{"compound": "Cs₂MnAuS₄", "space_group": "Amm2, no. 38", "method": "DFT-HSE06", "calculated E_gap [eV]": 2.39}
{"compound": "FrK₂TaTe₄", "space_group": "I4̄2m, no. 121", "method": "DFT-HSE06", "calculated E_gap [eV]": 1.91}
{"compound": "HPO3", "space_group": "P21/c", "method": "r2SCAN+rVV10", "calculated E_gap [eV]": 6.22}
{"compound": "Fr₂Sb₃", "space_group": "Fmmm, no. 69", "method": "DFT-HSE06", "calculated E_gap [eV]": 0.61}
{"compound": "MoFe4Pt", "space_group": "F-43m", "method": "DFT-HSE06", "calculated E_gap [eV]": 0.00}
{"compound": "Na₅ReO₆", "space_group": "C2/m, no. 12", "method": "DFT-HSE06", "calculated E_gap [eV]": 3.74}
{"compound": "Ca₂Ag₃RuO₆", "space_group": "C2/m, no. 12", "method": "DFT-HSE06", "calculated E_gap [eV]": 1.94}
{"compound": "Tl₂TiI₄Cl₂", "space_group": "C2/m, no. 12", "method": "DFT-HSE06", "calculated E_gap [eV]": 1.74}
{"compound": "alarsite (AlAsO₄)", "method": "DFT-HSE06", "calculated E_gap [eV]": 6.28}
{"compound": "KTlBi", "space_group": "C2/m, no. 12", "method": "DFT-HSE06", "calculated E_gap [eV]": 0.00}
{"compound": "MgNb₃Ru₄", "space_group": "I4/mmm, no. 139", "method": "DFT-r2SCAN", "calculated E_gap [eV]": 0.00}
{"compound": "NbOCl₂", "space_group": "C2/m, no. 12", "method": "DFT-HSE06", "calculated E_gap [eV]": 1.64}
{"compound": "RbLiZnO₂", "space_group": "I4̄m2, no. 119", "method": "DFT-HSE06", "calculated E_gap [eV]": 3.93}
{"compound": "Li₇N₂Cl", "space_group": "R3̄m, no. 166", "method": "DFT-HSE06", "calculated E_gap [eV]": 2.49}
{"compound": "Ba₂TiSe₅", "space_group": "P2₁/c, no. 14", "method": "DFT-HSE06", "calculated E_gap [eV]": 2.30}
{"compound": "TaMoS₄", "space_group": "Cmm2, no. 35", "method": "DFT-HSE06", "calculated E_gap [eV]": 0.55}